{"compound": "Zr3Mn3Co3Si2Ge", "space_group": "No. 44", "method": "optB88-vdW", "remark": "doubtful: it includes the strain energy of another functional's geometry", "ΔE_mix vs. F-43m ZrMnCoGe and F-43m ZrMnCoSi [meV per atom]": -0.189}